First-principles data

Pb$_3$CdSeTe$_3$ (Pmmm), ε_[010] = -3.6%, uniaxial by PBEsol (remark: without LO-TO splitting) => highest phonon wavenumber at q = 0 (without LO–TO splitting) 125 cm⁻¹
MgZnSe$_2$ (R3m) by PET-OMAD-S (machine-learned potential) => mean atomic volume 24 Å3/atom